Computed values

Calculations on a Zn atom (bonded to 5 O; 3.47 Å from the defect) at an O vacancy holding two H (charge +2; as one H on metal and a hydroxyl; the missing O was bonded to 2 In and 1 Zn; nearest metals In at 2.1 Å, In at 2.1 Å, Zn at 2.6 Å, Zn at 3.6 Å and Zn at 3.6 Å) in amorphous InGaZnO4 with a low mass density of 5.53 g cm⁻³ with r²SCAN (remark: such values missed their lab check; a learned potential made the glass) yield a ⁶⁷Zn NQCC (C_Q) of 14.3 MHz and a quadrupole asymmetry parameter η of 0.76.